compound, symmetry, case, theory, remark, result
monoclinic ZnCu2GeS2Te2, C2, -, PBEsol, -, polycrystalline shear modulus in the Voigt-Reuss-Hill approximation 29.20 GPa; modulus of elasticity (Hill average) 76.69 GPa; VRH Poisson's ratio 0.313; isotropic aggregate V_P 4.415 km s⁻¹; S-wave velocity of the polycrystalline material 2.303 km s⁻¹; Θ_D (elastic) 273.6 K
Ni2Cu2InSn, P-6m2, -, PET-OMat-S (machine-learned potential), -, polycrystalline shear modulus in the Voigt-Reuss-Hill approximation 22.61 GPa; modulus of elasticity (Hill average) 63.85 GPa; elastic modulus C11 166.9 GPa; elastic modulus C12 146.6 GPa; elastic modulus C13 60.18 GPa; elastic modulus C33 223.7 GPa
trigonal BiInKH, P3m1, -, LDA, -, polycrystalline shear modulus in the Voigt-Reuss-Hill approximation 14.68 GPa; modulus of elasticity (Hill average) 36.52 GPa; elastic modulus C11 65.32 GPa; elastic modulus C12 22.61 GPa; elastic modulus C13 13.53 GPa
Sr4SSe3, Cmmm, -, PET-OMAD-S (machine-learned potential), -, polycrystalline shear modulus in the Voigt-Reuss-Hill approximation 28.66 GPa; modulus of elasticity (Hill average) 71.69 GPa; VRH Poisson's ratio 0.251; isotropic aggregate V_P 4.403 km s⁻¹; S-wave velocity of the polycrystalline material 2.539 km s⁻¹; Θ_D (elastic) 273.4 K
orthorhombic ZnHg3STeSe2, Amm2, -, Stillinger-Weber (force field), -, polycrystalline shear modulus in the Voigt-Reuss-Hill approximation 20.00 GPa; modulus of elasticity (Hill average) 53.77 GPa; VRH Poisson's ratio 0.344; isotropic aggregate V_P 3.337 km s⁻¹; S-wave velocity of the polycrystalline material 1.627 km s⁻¹; Θ_D (elastic) 181.3 K
orthorhombic Rb2GeSb2, Ibam, on the lattice of Rb2SnSb2, SevenNet-0+D3(BJ) (machine-learned potential), -, polycrystalline shear modulus in the Voigt-Reuss-Hill approximation 6.52 GPa; modulus of elasticity (Hill average) 16.45 GPa; VRH Poisson's ratio 0.261; isotropic aggregate V_P 2.283 km s⁻¹; S-wave velocity of the polycrystalline material 1.298 km s⁻¹; Θ_D (elastic) 123.8 K
Pu2InSi, P4/mmm, -, PET-OMat-S (machine-learned potential), not the ground state, polycrystalline shear modulus in the Voigt-Reuss-Hill approximation 20.25 GPa; modulus of elasticity (Hill average) 54.55 GPa; elastic modulus C11 88.29 GPa; elastic modulus C12 24.89 GPa; elastic modulus C13 56.04 GPa; elastic modulus C33 111.2 GPa
orthorhombic AgCs2Cl, Cmcm, -, PBEsol, -, polycrystalline shear modulus in the Voigt-Reuss-Hill approximation 5.59 GPa; modulus of elasticity (Hill average) 14.23 GPa; VRH Poisson's ratio 0.274; isotropic aggregate V_P 2.115 km s⁻¹; S-wave velocity of the polycrystalline material 1.180 km s⁻¹; Θ_D (elastic) 112.2 K
monoclinic KRbTe5, Cm, -, MACE-MPA-0 (machine-learned potential), -, polycrystalline shear modulus in the Voigt-Reuss-Hill approximation 4.80 GPa; modulus of elasticity (Hill average) 12.85 GPa; VRH Poisson's ratio 0.339; isotropic aggregate V_P 2.093 km s⁻¹; S-wave velocity of the polycrystalline material 1.034 km s⁻¹; Θ_D (elastic) 100.8 K
rhombohedral AlPtBa2, R3m, -, MACE-MPA-0 (machine-learned potential), -, polycrystalline shear modulus in the Voigt-Reuss-Hill approximation 7.71 GPa; modulus of elasticity (Hill average) 20.10 GPa; elastic modulus C11 39.71 GPa; elastic modulus C12 19.11 GPa; elastic modulus C13 5.69 GPa; elastic modulus C33 23.17 GPa
tetragonal Fe4WNbTi6, I4/mmm, -, PET-OMat-S (machine-learned potential), -, polycrystalline shear modulus in the Voigt-Reuss-Hill approximation 64.17 GPa; modulus of elasticity (Hill average) 171.2 GPa; elastic modulus C11 256.5 GPa; elastic modulus C12 157.5 GPa; elastic modulus C13 121.4 GPa; elastic modulus C33 242.1 GPa
tetragonal Ga4InHgTe8, P-42m, -, PET-MAD-S 1.6 (machine-learned potential), -, polycrystalline shear modulus in the Voigt-Reuss-Hill approximation 16.37 GPa; modulus of elasticity (Hill average) 41.40 GPa; elastic modulus C11 45.63 GPa; elastic modulus C12 28.02 GPa; elastic modulus C13 19.42 GPa; elastic modulus C33 40.66 GPa